DFT results

Si on Hf's site next to Si on Hf's site in HfO2 [Pca21] (charge -1, spin 1/2, about C1 symmetry, nucleus: Si with 6 O at 1.79 to 1.87 Å, part of the defect, 3.12 Å from the atom with the most spin) was studied in DD-PBE0 on HSE06 geometries (remark: this charge is never the stable one; the electron may be partly the host's own), where its net spin on the atom (in its Voronoi cell) equals 0.011 electrons.
Within PBEsol on HSE06 geometries, interstitial Ta in 4H-SiC [P63mc] (4H polytype, charge +2, spin 1/2, about Cs symmetry, nucleus: Ta with 6 C at 2.03 to 2.50 Å and 5 Si at 2.26 to 2.51 Å, part of the defect and with the most spin) is found to have a net spin on the atom (in its Voronoi cell) of 0.317 electrons.